DFT results

PBE+U predicts that tetragonal Cs5Fe3O6 (I-42d, tetragonal) has a volume of 24 Å3/atom.
PBE gives InAl3PSbAs2 (Amm2) (on the lattice of GaAl3PSbAs2) a mean NN distance of 2.474 Å and an average distance from the In site to its 4 nearest neighbors of 2.627 Å.
PW91 gives a sheet of TiSnS4 (-2.4% in-plane biaxial strain) a density of states N(E) averaged over approximately EF ± 0.2 eV of 0.171 states/eV per atom, a strain energy per atom of 12.02 meV per atom and an average in-plane stress σ2D (+ tensile, − compressive) of -2.216 N/m.
LDA predicts that rhombohedral Co3NiSi4 (R3, rhombohedral) (+2.4% axial strain along [0001] at fixed cross-section) (remark: doubtful) has a strain energy per atom of 7.205 meV per atom.
PET-OMat-S (machine-learned potential) gives trigonal HfTiTaN3 (P3m1, trigonal) a heat of formation of -1.5 eV atom⁻¹.
HSE03 predicts that tetragonal InCuO (P4322, tetragonal) (remark: doubtful: the step to a band edge, which was taken from another method's bands, may not hold here) has a theoretical band gap Eg of 0.0 eV.
PBE+D3(BJ) gives Hf2ZrSSe5 (P3m1) (+1.5% biaxial strain in the (0001) plane) an a-axis lattice constant of 3.762 Å, a unit-cell edge length c of 17.92 Å, a calculated density of 6.617 g/cc, a mean NN distance of 2.655 Å, a shortest Se–neighbor distance in the first coordination shell of 2.676 Å and a first-shell Se bond distance (max.) of 2.708 Å.
RPBE predicts that InGaAlN3 (P21) has a theoretical Eg^dir of 1.797 eV.
TPSS predicts that NiSi (Pmmn) (-2.25% uniaxial strain along [100], other dimensions held) has a density of states N(E) averaged over approximately EF ± 0.2 eV of 0.264 states/eV per atom, a mean carrier speed at the Fermi energy of 5.904 10⁵ m/s, a strain energy per atom of 4.103 meV per atom and a σ_uniaxial (tensile > 0) of -4.951 GPa.
PBEsol predicts that Pb3ZrTi2O9 (Pmm2) has an a-axis lattice constant of 3.958 Å, a b of 11.77 Å, a unit-cell edge length c of 4.286 Å, a calculated density of 7.921 g/cc and a mean NN distance of 2.017 Å.
PET-MAD-S 1.6+D3(BJ) (machine-learned potential) gives MgTe (Fm-3m) (started as rocksalt) a heat of formation of -1.0 eV atom⁻¹. As measured, MgTe (wurtzite, P63mc) has a formation enthalpy of -209.3 kJ/mol (298 K).
PET-OMat-S+D3(BJ) (machine-learned potential) gives 1T-SnSe2 (P-3m1) (at 6 GPa) (remark: without LO-TO splitting) a top zone-centre optical mode of 241 cm^-1.